Simulation summary

Q: What does r2SCAN give for intermetallic Ca4Cu2Ag5 in P2/m, No. 10?
A: The ε_2^inter(0.5 eV) is 100, the ε_2^inter(0.75 eV) is 36, the ε_2^inter(1 eV) is 20, the ε_2^inter(1.25 eV) is 19, the ε_2^inter(1.5 eV) is 19 and the ε_2^inter(2 eV) is 9.7.

Task: estimate the r2SCAN result for intermetallic SrAu in Pnma, No. 62.
Answer: ε_2^inter(0.5 eV) 33, ε_2^inter(0.75 eV) 35, ε_2^inter(1 eV) 39, ε_2^inter(1.25 eV) 26, ε_2^inter(1.5 eV) 15 and ε_2^inter(2 eV) 6.8

Task: estimate the r2SCAN result for intermetallic Ti2IrCu in P4/mmm, No. 123.
Answer: ε_2^inter(3 eV) 15 and ε_2^inter(5 eV) 13

Task: estimate the r2SCAN result for Ca5Mg2In in Pbam.
Answer: ε_2^inter(3 eV) 3.9 and ε_2^inter(5 eV) 3.1

Q: What does r2SCAN give for intermetallic CaAg3Zn2 in P63/mmc, No. 194?
A: The ε_2^inter(3 eV) is 3.0 and the ε_2^inter(5 eV) is 3.3.

Task: estimate the r2SCAN result for Cu5Sn2S7 in C2.
Answer: ε_2^inter(0.5 eV) 14, ε_2^inter(0.75 eV) 4.0, ε_2^inter(1 eV) 1.4, ε_2^inter(1.25 eV) 1.1, ε_2^inter(1.5 eV) 4.8 and ε_2^inter(2 eV) 4.8

Task: estimate the r2SCAN result for intermetallic La3RuIn in P21/m, No. 11.
Answer: ε_2^inter(3 eV) 13 and ε_2^inter(5 eV) 5.9

Task: estimate the r2SCAN result for HfFe2Al5 in I4/mmm.
Answer: ε_2^inter(0.5 eV) 48, ε_2^inter(0.75 eV) 43, ε_2^inter(1 eV) 33, ε_2^inter(1.25 eV) 33, ε_2^inter(1.5 eV) 28 and ε_2^inter(2 eV) 24

Task: estimate the r²SCAN+rVV10 result for PtGeTe4 in C2/m.
Answer: ε_2^inter(3 eV) 11 and ε_2^inter(5 eV) 6.4

Q: What does r2SCAN give for Pt3Cu2Au in P-3m1?
A: The ε_2^inter(3 eV) is 10 and the ε_2^inter(5 eV) is 5.0.

Task: estimate the r2SCAN result for ordered Mg2.5Zn0.5Au in Pbam, No. 55.
Answer: ε_2^inter(3 eV) 6.0 and ε_2^inter(5 eV) 2.5

Task: estimate the r2SCAN result for intermetallic NiPdCuAl in F-43m, No. 216.
Answer: ε_2^inter(3 eV) 7.9 and ε_2^inter(5 eV) 5.4

Task: estimate the r2SCAN result for intermetallic Ba2MgZn3Sn4 in P-4m2, No. 115.
Answer: ε_2^inter(3 eV) 18 and ε_2^inter(5 eV) 5.5

Q: What does r2SCAN give for CaCuGe (calcium copper germanide) in Pnma, No. 62?
A: The ε_2^inter(0.5 eV) is 21, the ε_2^inter(0.75 eV) is 24, the ε_2^inter(1 eV) is 23, the ε_2^inter(1.25 eV) is 15, the ε_2^inter(1.5 eV) is 11 and the ε_2^inter(2 eV) is 15.

Q: What does r2SCAN give for BaNi5Si3 (barium nickel silicide) in Cmcm, No. 63?
A: The ε_2^inter(3 eV) is 8.2 and the ε_2^inter(5 eV) is 6.3.

Task: estimate the r2SCAN result for intermetallic Hf4ZrIn in C2/m, No. 12.
Answer: ε_2^inter(0.5 eV) 92, ε_2^inter(0.75 eV) 59, ε_2^inter(1 eV) 44, ε_2^inter(1.25 eV) 34, ε_2^inter(1.5 eV) 27 and ε_2^inter(2 eV) 20

Q: What does r2SCAN give for intermetallic Ba3Zn4Ga2 in C2/m, No. 12?
A: The ε_2^inter(3 eV) is 7.2 and the ε_2^inter(5 eV) is 5.9.

Q: What does r2SCAN give for CaYB12 (calcium yttrium boride) in Fm-3m, No. 225?
A: The ε_2^inter(3 eV) is 5.0 and the ε_2^inter(5 eV) is 8.6.

Q: What does r2SCAN give for VMo5B4 (vanadium molybdenum boride) in P4/m, No. 83?
A: The ε_2^inter(3 eV) is 19 and the ε_2^inter(5 eV) is 14.

Task: estimate the r2SCAN result for A15 Ta3Au in Pm-3n, No. 223.
Answer: ε_2^inter(3 eV) 17 and ε_2^inter(5 eV) 8.9

Q: What does r2SCAN give for intermetallic La6CoIr2Pt in R3, No. 146?
A: The ε_2^inter(3 eV) is 13 and the ε_2^inter(5 eV) is 7.4.

Q: What does r2SCAN give for intermetallic Mg3In in Pmmm, No. 47?
A: The ε_2^inter(0.5 eV) is 97, the ε_2^inter(0.75 eV) is 68, the ε_2^inter(1 eV) is 54, the ε_2^inter(1.25 eV) is 42, the ε_2^inter(1.5 eV) is 27 and the ε_2^inter(2 eV) is 17.

Task: estimate the r2SCAN result for Mg2Cu2Al3 in C2/m.
Answer: ε_2^inter(0.5 eV) 42, ε_2^inter(0.75 eV) 45, ε_2^inter(1 eV) 38, ε_2^inter(1.25 eV) 29, ε_2^inter(1.5 eV) 29 and ε_2^inter(2 eV) 28

Q: What does r2SCAN give for Sc5Ni4Ga in P4/mmm?
A: The ε_2^inter(3 eV) is 13 and the ε_2^inter(5 eV) is 9.7.